Computed values

Calculations on C6H4ClNO in P21 (pressure: 0.5 GPa) with mTASK (remark: doubtful) yield a directional harmonic mean hole mass ⟨1/mh*⟩⁻¹ of 7.536 m0. With DFT-r2SCAN, we obtain for Na2TlSbO4 in I-42m a directional harmonic mean hole mass ⟨1/mh*⟩⁻¹ of 1.774 m0. Calculations on C19Cr2Fe3O19Sb2 in P-1 (-3% [010] uniaxial strain) with DFT-r2SCAN (remark: doubtful) yield a directional harmonic mean hole mass ⟨1/mh*⟩⁻¹ of 3.966 m0. Calculations on BeZn3Se4 in P-43m (+3% [001] uniaxial strain) with GLLB-SC yield a directional harmonic mean hole mass ⟨1/mh*⟩⁻¹ of 0.361 m0. With TM, we obtain for PtSe2O8 in C2/m a directional harmonic mean hole mass ⟨1/mh*⟩⁻¹ of 2.786 m0. Calculations on CsRbLi2SnO4 in P-1 with DFT-r2SCAN (remark: doubtful) yield a directional harmonic mean hole mass ⟨1/mh*⟩⁻¹ of 6.157 m0. Calculations on monochlorogermane in Cmc21 (pressure: 4 GPa) with MS0 (remark: doubtful) yield a directional harmonic mean hole mass ⟨1/mh*⟩⁻¹ of 1.041 m0. With r2SCAN+D3(BJ), we obtain for TaNbI6Br2 in C2 (remark: doubtful) a directional harmonic mean hole mass ⟨1/mh*⟩⁻¹ of 0.751 m0.